DFT results

a-InGaZnO (In:Ga:Zn = 5:1:6), O atom (neighbours In at 2.15 Å (which has 6 O), In at 2.17 Å (5 O), In at 2.22 Å (6 O), Zn at 2.34 Å (5 O)), defect-free, quenched sample 1, 1 eV broadening, energy scale calibrated to ZnO's measured peak
functional: LAK with a full core hole on r²SCAN geometries
remark: such values missed their lab check; a learned potential made the glass
onset of the O K-edge absorption (where the cross-section reaches 0.25 Mb): 531.09 eV
centroid of the O K-edge absorption (over 528 to 548 eV): 538.02 eV
peak energy of the O K-edge absorption (1st of 4 peaks): 532.8 eV
peak energy of the O K-edge absorption (2nd of 4 peaks): 537.7 eV
peak energy of the O K-edge absorption (3rd of 4 peaks): 539.9 eV
peak energy of the O K-edge absorption (4th of 4 peaks): 543.4 eV

InGaZnO4 quenched into the amorphous state at 3 K ps⁻¹, O atom (neighbours Ga at 1.90 Å (which has 4 O), Ga at 1.90 Å (4 O), Ga at 1.98 Å (4 O)), defect-free, quenched sample 3, 1 eV broadening, energy scale calibrated to ZnO's measured peak
functional: r²SCAN with half a core hole
remark: such values missed their lab check; a learned potential made the glass
onset of the O K-edge absorption (where the cross-section reaches 0.25 Mb): 532.78 eV
centroid of the O K-edge absorption (over 528 to 548 eV): 538.95 eV
peak energy of the O K-edge absorption (1st of 2 peaks): 537.6 eV
peak energy of the O K-edge absorption (2nd of 2 peaks): 539.5 eV

a-InGaZnO (In:Ga:Zn = 4:2:3), O atom (neighbours Ga at 1.83 Å (which has 4 O), Ga at 1.97 Å (5 O), In at 2.15 Å (6 O)), defect-free, quenched sample 1, 1 eV broadening, energy scale calibrated to ZnO's measured peak
functional: r²SCAN with a full core hole
remark: such values missed their lab check; a learned potential made the glass
onset of the O K-edge absorption (where the cross-section reaches 0.25 Mb): 532.33 eV
centroid of the O K-edge absorption (over 528 to 548 eV): 538.61 eV
peak energy of the O K-edge absorption (1st of 2 peaks): 534.3 eV
peak energy of the O K-edge absorption (2nd of 2 peaks): 538.4 eV

a-In-Zn-O (cation ratio In:Zn = 1:1), O atom (of a hydroxyl; neighbours Zn at 2.08 Å (which has 4 O), Zn at 2.08 Å (4 O), Zn at 2.23 Å (4 O); H at 0.971 Å; 0.97 Å from the defect) at interstitial H (charge +1; as a hydroxyl; nearest metals Zn at 2.5 Å, Zn at 2.6 Å, Zn at 2.6 Å, Zn at 2.7 Å and Zn at 2.7 Å), 1 eV broadening, energy scale calibrated to ZnO's measured peak
functional: r²SCAN with a full core hole
remark: such values missed their lab check; a learned potential made the glass; the structure isn't a minimum in HSE06; includes a lasting rearrangement of the glass
onset of the O K-edge absorption (where the cross-section reaches 0.25 Mb): 533.60 eV
centroid of the O K-edge absorption (over 528 to 548 eV): 539.20 eV
peak energy of the O K-edge absorption (1st of 2 peaks): 535.4 eV
peak energy of the O K-edge absorption (2nd of 2 peaks): 543.3 eV

amorphous In-Ga oxide (In:Ga = 3:1), O atom (neighbours Ga at 1.90 Å (which has 3 O), Ga at 2.14 Å (4 O), In at 2.19 Å (6 O), In at 2.37 Å (6 O); 2.61 Å from the defect) at an O vacancy (charge 0; the missing O was bonded to 1 In and 2 Ga; nearest metals Ga at 1.6 Å, Ga at 1.9 Å, In at 2.0 Å, Ga at 3.2 Å and In at 3.2 Å), 1 eV broadening, energy scale calibrated to ZnO's measured peak
functional: LAK with a full core hole on r²SCAN geometries
remark: such values missed their lab check; a learned potential made the glass
onset of the O K-edge absorption (where the cross-section reaches 0.25 Mb): 531.26 eV
centroid of the O K-edge absorption (over 528 to 548 eV): 538.42 eV
peak energy of the O K-edge absorption (1st of 2 peaks): 533.5 eV
peak energy of the O K-edge absorption (2nd of 2 peaks): 538.4 eV

a-InGaZnO (In:Ga:Zn = 10:1:1), O atom (neighbours In at 2.01 Å (which has 6 O), In at 2.05 Å (6 O), In at 2.22 Å (5 O)), defect-free, quenched sample 4, 1 eV broadening, energy scale calibrated to ZnO's measured peak
functional: LAK with a full core hole on r²SCAN geometries
remark: such values missed their lab check; a learned potential made the glass
onset of the O K-edge absorption (where the cross-section reaches 0.25 Mb): 531.17 eV
centroid of the O K-edge absorption (over 528 to 548 eV): 538.28 eV
peak energy of the O K-edge absorption (the only peak): 532.9 eV

In2O3 (amorphous), O atom (neighbours In at 2.07 Å (which has 6 O), In at 2.24 Å (6 O), In at 2.25 Å (6 O), In at 2.28 Å (6 O)), defect-free, quenched sample 4, 1 eV broadening, energy scale calibrated to ZnO's measured peak
functional: r²SCAN with half a core hole
remark: such values missed their lab check; a learned potential made the glass
onset of the O K-edge absorption (where the cross-section reaches 0.25 Mb): 531.15 eV
centroid of the O K-edge absorption (over 528 to 548 eV): 538.32 eV
peak energy of the O K-edge absorption (1st of 3 peaks): 533.6 eV
peak energy of the O K-edge absorption (2nd of 3 peaks): 537.6 eV
peak energy of the O K-edge absorption (3rd of 3 peaks): 544.5 eV

amorphous In-Ga-Zn oxide (In:Ga:Zn = 2:1:2), O atom (neighbours Zn at 2.02 Å (which has 4 O), Zn at 2.03 Å (4 O), In at 2.19 Å (6 O), In at 2.19 Å (6 O)), defect-free, quenched sample 2, 1 eV broadening, energy scale calibrated to ZnO's measured peak
functional: LAK with a full core hole on r²SCAN geometries
remark: such values missed their lab check; a learned potential made the glass
onset of the O K-edge absorption (where the cross-section reaches 0.25 Mb): 531.82 eV
centroid of the O K-edge absorption (over 528 to 548 eV): 538.20 eV
peak energy of the O K-edge absorption (1st of 3 peaks): 533.9 eV
peak energy of the O K-edge absorption (2nd of 3 peaks): 537.8 eV
peak energy of the O K-edge absorption (3rd of 3 peaks): 541.1 eV

a-In-Zn-O (cation ratio In:Zn = 1:3), mean spectrum of 8 random O atoms, defect-free, quenched sample 3, 1 eV broadening, energy scale calibrated to ZnO's measured peak
functional: r²SCAN with half a core hole
remark: such values missed their lab check; a learned potential made the glass
onset of the O K-edge absorption (where the cross-section reaches 0.25 Mb): 531.70 eV
centroid of the O K-edge absorption (over 528 to 548 eV): 538.67 eV
peak energy of the O K-edge absorption (the only peak): 536.9 eV

a-InGaZnO (In:Ga:Zn = 1:2:1), O atom (neighbours Ga at 1.80 Å (which has 4 O), In at 2.14 Å (6 O), In at 2.15 Å (5 O)), defect-free, quenched sample 1, 1 eV broadening, energy scale calibrated to ZnO's measured peak
functional: r²SCAN with a full core hole
remark: such values missed their lab check; a learned potential made the glass
onset of the O K-edge absorption (where the cross-section reaches 0.25 Mb): 531.94 eV
centroid of the O K-edge absorption (over 528 to 548 eV): 538.16 eV
peak energy of the O K-edge absorption (1st of 2 peaks): 535.2 eV
peak energy of the O K-edge absorption (2nd of 2 peaks): 539.8 eV

a-InGaZnO (In:Ga:Zn = 5:1:3), O atom (neighbours Zn at 1.97 Å (which has 4 O), Zn at 2.03 Å (4 O), In at 2.14 Å (5 O), In at 2.19 Å (5 O)), defect-free, quenched sample 3, 1 eV broadening, energy scale calibrated to ZnO's measured peak
functional: r²SCAN with a full core hole
remark: such values missed their lab check; a learned potential made the glass
onset of the O K-edge absorption (where the cross-section reaches 0.25 Mb): 531.84 eV
centroid of the O K-edge absorption (over 528 to 548 eV): 538.54 eV
peak energy of the O K-edge absorption (1st of 3 peaks): 533.4 eV
peak energy of the O K-edge absorption (2nd of 3 peaks): 538.3 eV
peak energy of the O K-edge absorption (3rd of 3 peaks): 545.9 eV

amorphous In-Ga oxide (In:Ga = 1:1), O atom (neighbours Ga at 1.84 Å (which has 4 O), In at 2.15 Å (5 O), In at 2.18 Å (6 O)), defect-free, quenched sample 3, 1 eV broadening, energy scale calibrated to ZnO's measured peak
functional: r²SCAN with half a core hole
remark: such values missed their lab check; a learned potential made the glass
onset of the O K-edge absorption (where the cross-section reaches 0.25 Mb): 531.27 eV
centroid of the O K-edge absorption (over 528 to 548 eV): 538.68 eV
peak energy of the O K-edge absorption (1st of 3 peaks): 532.8 eV
peak energy of the O K-edge absorption (2nd of 3 peaks): 537.0 eV
peak energy of the O K-edge absorption (3rd of 3 peaks): 541.7 eV

a-InGaZnO (In:Ga:Zn = 2:2:1), O atom (of a hydroxyl; neighbours Ga at 2.02 Å (which has 5 O), Zn at 2.07 Å (4 O), In at 2.48 Å (6 O); H at 0.979 Å; 0.98 Å from the defect) at interstitial H (charge +1; as a hydroxyl; nearest metals Ga at 2.5 Å, Zn at 2.6 Å, In at 2.8 Å, In at 2.8 Å and In at 3.0 Å), 1 eV broadening, energy scale calibrated to ZnO's measured peak
functional: LAK with a full core hole on r²SCAN geometries
remark: such values missed their lab check; a learned potential made the glass
onset of the O K-edge absorption (where the cross-section reaches 0.25 Mb): 533.63 eV
centroid of the O K-edge absorption (over 528 to 548 eV): 538.99 eV
peak energy of the O K-edge absorption (the only peak): 537.2 eV

a-InGaZnO (In:Ga:Zn = 3:1:1), O atom (of a hydroxyl; neighbours Ga at 2.15 Å (which has 5 O), In at 2.16 Å (5 O); H at 0.967 Å; 0.97 Å from the defect) at interstitial H (charge +1; as a hydroxyl; nearest metals Ga at 2.6 Å, In at 2.6 Å, In at 2.6 Å, In at 3.0 Å and Zn at 3.2 Å), 1 eV broadening, energy scale calibrated to ZnO's measured peak
functional: r²SCAN with a full core hole
remark: such values missed their lab check; a learned potential made the glass
onset of the O K-edge absorption (where the cross-section reaches 0.25 Mb): 532.61 eV
centroid of the O K-edge absorption (over 528 to 548 eV): 538.98 eV
peak energy of the O K-edge absorption (1st of 3 peaks): 534.9 eV
peak energy of the O K-edge absorption (2nd of 3 peaks): 536.3 eV
peak energy of the O K-edge absorption (3rd of 3 peaks): 540.5 eV

a-InGaZnO (In:Ga:Zn = 1:1:4), O atom (neighbours Zn at 1.93 Å (which has 4 O), Zn at 1.94 Å (4 O), Zn at 1.97 Å (4 O), Zn at 2.08 Å (5 O)), defect-free, quenched sample 1, 1 eV broadening, energy scale calibrated to ZnO's measured peak
functional: r²SCAN with a full core hole
remark: such values missed their lab check; a learned potential made the glass
onset of the O K-edge absorption (where the cross-section reaches 0.25 Mb): 532.27 eV
centroid of the O K-edge absorption (over 528 to 548 eV): 538.78 eV
peak energy of the O K-edge absorption (1st of 4 peaks): 534.0 eV
peak energy of the O K-edge absorption (2nd of 4 peaks): 535.4 eV
peak energy of the O K-edge absorption (3rd of 4 peaks): 545.1 eV
peak energy of the O K-edge absorption (4th of 4 peaks): 547.1 eV

amorphous In-Ga-Zn oxide (In:Ga:Zn = 1:3:2), O atom (neighbours Ga at 1.85 Å (which has 4 O), Ga at 1.94 Å (4 O), Ga at 1.98 Å (4 O); 2.43 Å from the defect) at an O vacancy (charge +2; the missing O was bonded to 2 In and 1 Ga; nearest metals Ga at 2.0 Å, Ga at 2.4 Å, In at 2.4 Å, In at 3.0 Å and Ga at 3.0 Å), 1 eV broadening, energy scale calibrated to ZnO's measured peak
functional: r²SCAN with a full core hole
remark: such values missed their lab check; a learned potential made the glass; includes a lasting rearrangement of the glass
onset of the O K-edge absorption (where the cross-section reaches 0.25 Mb): 532.90 eV
centroid of the O K-edge absorption (over 528 to 548 eV): 538.36 eV
peak energy of the O K-edge absorption (1st of 4 peaks): 534.6 eV
peak energy of the O K-edge absorption (2nd of 4 peaks): 537.4 eV
peak energy of the O K-edge absorption (3rd of 4 peaks): 543.1 eV
peak energy of the O K-edge absorption (4th of 4 peaks): 545.3 eV

a-InGaZnO (In:Ga:Zn = 2:1:1), O atom (neighbours Zn at 1.95 Å (which has 4 O), In at 2.22 Å (5 O), In at 2.22 Å (6 O), Zn at 2.34 Å (5 O)), defect-free, quenched sample 4, 1 eV broadening, energy scale calibrated to ZnO's measured peak
functional: r²SCAN with a full core hole
remark: such values missed their lab check; a learned potential made the glass
onset of the O K-edge absorption (where the cross-section reaches 0.25 Mb): 531.68 eV
centroid of the O K-edge absorption (over 528 to 548 eV): 537.71 eV
peak energy of the O K-edge absorption (1st of 2 peaks): 533.5 eV
peak energy of the O K-edge absorption (2nd of 2 peaks): 537.7 eV

Ga2O3 (amorphous), O atom (neighbours Ga at 1.83 Å (which has 4 O), Ga at 1.88 Å (4 O), Ga at 2.01 Å (5 O)), defect-free, quenched sample 4, 1 eV broadening, energy scale calibrated to ZnO's measured peak
functional: r²SCAN with half a core hole
remark: such values missed their lab check; a learned potential made the glass
onset of the O K-edge absorption (where the cross-section reaches 0.25 Mb): 532.91 eV
centroid of the O K-edge absorption (over 528 to 548 eV): 539.11 eV
peak energy of the O K-edge absorption (1st of 3 peaks): 534.9 eV
peak energy of the O K-edge absorption (2nd of 3 peaks): 538.5 eV
peak energy of the O K-edge absorption (3rd of 3 peaks): 541.1 eV

a-InGaZnO (In:Ga:Zn = 4:1:1), O atom (neighbours Ga at 1.87 Å (which has 5 O), In at 2.08 Å (6 O), In at 2.14 Å (5 O); 2.56 Å from the defect) at an O vacancy (charge 0; the missing O was bonded to 3 In and 1 Zn; nearest metals In at 1.7 Å, In at 2.1 Å, Zn at 2.3 Å, In at 2.4 Å and Zn at 3.3 Å), 1 eV broadening, energy scale calibrated to ZnO's measured peak
functional: r²SCAN with a full core hole
remark: such values missed their lab check; a learned potential made the glass; it may ionize in a larger cell
onset of the O K-edge absorption (where the cross-section reaches 0.25 Mb): 532.17 eV
centroid of the O K-edge absorption (over 528 to 548 eV): 538.56 eV
peak energy of the O K-edge absorption (1st of 3 peaks): 534.0 eV
peak energy of the O K-edge absorption (2nd of 3 peaks): 535.9 eV
peak energy of the O K-edge absorption (3rd of 3 peaks): 546.3 eV